## monoclinic Ni₄AlSi [C2/m]
r2SCAN results
maximum ρλ over the transport axes: 8.87 ×10⁻¹⁶ Ω m²

## tetragonal EuNi₂P₂ [I4/mmm]
r2SCAN results
maximum ρλ over the transport axes: 16.7 ×10⁻¹⁶ Ω m²

## Ca4PuH10 [R-3m]
r2SCAN results
maximum ρλ over the transport axes: 734 ×10⁻¹⁶ Ω m²
current spin polarisation P: 1 %

## Ca8Pt2Au [Cm]
r2SCAN results
maximum ρλ over the transport axes: 31.0 ×10⁻¹⁶ Ω m²